Simulation summary

Crystal & Space group & Theory & Result \\
\hline
HfZrS & P3m1 & r2SCAN meta-GGA & bare conduction-electron plasma energy Ep 3.25 eV; lowest bare plasma energy over all polarisations 2.76 eV; energy of the lowest plasmon mode 15.79 eV; solar absorptivity of the opaque material 47 %; VLT (10 nm film) 22 %; width of the energy range where the principal components of Re ε differ in sign 0.00 eV \\
PtAu₆In & Amm2, No. 38 & r2SCAN meta-GGA & bare conduction-electron plasma energy Ep 6.52 eV; lowest bare plasma energy over all polarisations 5.32 eV; −Re(ε)/Im(ε) at a wavelength of 633 nm 0.99; solar absorptivity of the opaque material 28 %; VLT (10 nm film) 34 %; width of the energy range where the principal components of Re ε differ in sign 0.00 eV \\
Y3Mg & Immm & r2SCAN meta-GGA & bare conduction-electron plasma energy Ep 2.67 eV; lowest bare plasma energy over all polarisations 2.34 eV; energy of the lowest plasmon mode 11.73 eV; −Re(ε)/Im(ε) at a wavelength of 633 nm 0.06; solar absorptivity of the opaque material 43 %; VLT (10 nm film) 24 % \\
BaCu₂Si₂ & I4/mmm, No. 139 & r2SCAN meta-GGA & bare conduction-electron plasma energy Ep 5.38 eV; lowest bare plasma energy over all polarisations 5.03 eV; energy of the lowest plasmon mode 13.67 eV; solar absorptivity of the opaque material 47 %; VLT (10 nm film) 41 %; width of the energy range where the principal components of Re ε differ in sign 0.00 eV \\
YCu8In3 & R3m & r2SCAN meta-GGA & bare conduction-electron plasma energy Ep 3.71 eV; lowest bare plasma energy over all polarisations 3.39 eV; energy of the lowest plasmon mode 13.06 eV; −Re(ε)/Im(ε) at a wavelength of 633 nm 0.46; solar absorptivity of the opaque material 33 %; VLT (10 nm film) 19 % \\
YPtSi₃ & P2/m, No. 10 & r2SCAN meta-GGA & bare conduction-electron plasma energy Ep 3.93 eV; lowest bare plasma energy over all polarisations 2.41 eV; energy of the lowest plasmon mode 17.79 eV; solar absorptivity of the opaque material 47 %; VLT (10 nm film) 29 %; width of the energy range where the principal components of Re ε differ in sign 0.00 eV \\
Ti₃NbN & Pm3̄m, No. 221 & r2SCAN meta-GGA & bare conduction-electron plasma energy Ep 4.43 eV; energy of the lowest plasmon mode 11.82 eV; solar absorptivity of the opaque material 40 %; VLT (10 nm film) 19 %; ⟨ε2^inter⟩ (800–2500 nm) 40 \\
TaRu2Rh & P4/mmm & r2SCAN meta-GGA & bare conduction-electron plasma energy Ep 7.01 eV; lowest bare plasma energy over all polarisations 6.93 eV; energy of the lowest plasmon mode 10.35 eV; solar absorptivity of the opaque material 33 %; VLT (10 nm film) 14 %; width of the energy range where the principal components of Re ε differ in sign 0.00 eV \\
Ba₃Pt₄Zn₄ & I4̄3m, No. 217 & r2SCAN meta-GGA & bare conduction-electron plasma energy Ep 3.95 eV; energy of the lowest plasmon mode 9.23 eV; solar absorptivity of the opaque material 48 %; VLT (10 nm film) 25 %; ⟨ε2^inter⟩ (800–2500 nm) 20 \\
Y3CBi & P4/mbm & r2SCAN meta-GGA & bare conduction-electron plasma energy Ep 3.77 eV; lowest bare plasma energy over all polarisations 3.57 eV; energy of the lowest plasmon mode 14.60 eV; −Re(ε)/Im(ε) at a wavelength of 633 nm 0.02; solar absorptivity of the opaque material 52 %; VLT (10 nm film) 50 % \\
Ta₂NbTe₆ & C2/m, No. 12 & r²SCAN+rVV10 & bare conduction-electron plasma energy Ep 2.19 eV; lowest bare plasma energy over all polarisations 1.21 eV; energy of the lowest plasmon mode 18.46 eV; solar absorptivity of the opaque material 59 %; VLT (10 nm film) 38 %; width of the energy range where the principal components of Re ε differ in sign 0.00 eV \\
Y2PdAl & P4/mmm & r2SCAN meta-GGA & bare conduction-electron plasma energy Ep 3.65 eV; lowest bare plasma energy over all polarisations 3.26 eV; energy of the lowest plasmon mode 12.74 eV; −Re(ε)/Im(ε) at a wavelength of 633 nm 0.20; solar absorptivity of the opaque material 43 %; VLT (10 nm film) 29 % \\